First-principles data

- La₂HfZrPt₂ [Ibam], (001)-oriented surface, 9.3 Å thick: HSE06 (remark: doubtful: it includes the strain energy of another functional's geometry) surface energy 1.38 J/m2
- CoPS (cobalt phosphosulfide) [Pmn2₁], (010)-oriented surface, 13.1 Å thick: r2SCAN+rVV10 (remark: doubtful) work function 5.20 eV
- Nb₄Rh [R3̄m]: N12 density of states within about 0.4 eV of the Fermi level 0.973 states/eV per atom
- Mg2ZnSSe2 [Cmc21], (100) surface, 6.2 Å film: r2SCAN electron affinity 2.89 eV
- Ga₄As₃Sb [I4̄2m], neutral antimony vacancy (VSb), 40-atom supercell, referenced to the pure elements: optB88-vdW (remark: doubtful: it includes the strain energy of another functional's geometry) formation energy 2.34 eV
- TmNi₄Au [F4̄3m], silver incorporated on the gold sublattice (AgAu), on 1 of 4 sublattice sites: PBEsol (remark: doubtful: the cells may be in different spin or electronic states, so their differences needn't come from the stated change) substitution energy 0.39 eV
- Cs₂TaClBr₅ [I4mm], tellurium incorporated on the chlorine sublattice (TeCl), on 1 of 4 sublattice sites: r2SCAN+D3(BJ)-ATM density of states within about 0.4 eV of the Fermi level 0.689 states/eV per atom
- CoAl₁₁ [P3̄m1], gallium incorporated on the cobalt sublattice (GaCo), on 1 of 4 sublattice sites: HSE06 density of states within about 0.4 eV of the Fermi level 0.356 states/eV per atom, spin polarisation near the Fermi level 0.36 %, largest spin moment on one atom 1.386 μB
- GaAlAsSb [Pmm2], (100)-oriented surface, 10.5 Å thick: HSE06 calculated smallest direct gap 1.406 eV
- TbFe₄Al₈ [I4/mmm]: HLE17 density of states within about 0.4 eV of the Fermi level 0.658 states/eV per atom, spin polarisation near the Fermi level -54.20 %, largest spin moment on one atom 5.268 μB
- HfTa₂WC₄ [Cm]: PET-OMat-S (machine-learned potential) shear modulus (Hill average) 178.9 GPa, Young's modulus (Hill average) 447.4 GPa, highest zone-centre vibration of the computed cell 681.4 cm⁻¹, Poisson's ratio (Hill average) 0.250, longitudinal speed of sound in a polycrystal 6.153 km/s, transverse speed of sound in a polycrystal 3.553 km/s
- MgAg₂Zn [Fm3̄m], lithium incorporated on the magnesium sublattice (LiMg), on 1 of 8 sublattice sites: r2SCAN+SOC (remark: doubtful) substitution energy -0.08 eV
- Ba₂SrS₃ [P3̄m1], calcium incorporated on the barium sublattice (CaBa), on 1 of 18 sublattice sites: r2SCAN substitution energy 0.34 eV
- Ti₂NiAu [P4mm], palladium incorporated on the nickel sublattice (PdNi), on 1 of 8 sublattice sites: r2SCAN substitution energy -0.51 eV
- Ge₂MnTe₄ [R3̄m], bismuth incorporated on the manganese sublattice (BiMn), on 1 of 4 sublattice sites: r2SCAN+rVV10 density of states within about 0.4 eV of the Fermi level 0.390 states/eV per atom, spin polarisation near the Fermi level 39.76 %, net spin moment of the cell 10.56 μB, largest spin moment on one atom 4.097 μB
- WRu₂Pt [P4/mmm], neutral ruthenium on the platinum site (RuPt), supercell of 32 atoms: LDA (VWN) density of states within about 0.4 eV of the Fermi level 0.638 states/eV per atom